First-principles data

We ran PBEsol on TaVSi [P-62m] and found that its mean density of states in a window of roughly ±0.4 eV centred on E$_F$ is 0.931 states/eV per atom, its spin polarization P close to the Fermi level is -2.95 % and its maximum spin magnetic moment on a single atom is 0.281 μB. We ran r2SCAN on the neutral oxygen interstitial in zirconium titanium molybdenum carbide (Zr$_3$TiMoC$_5$) [Cm] (calculated in a cell of 30 atoms) (remark: doubtful: the cells may differ in a second way, such as a distortion that only some of them made, so their differences needn't come from the stated change) and found that its mean density of states in a window of roughly ±0.4 eV centred on E$_F$ is 0.174 states/eV per atom.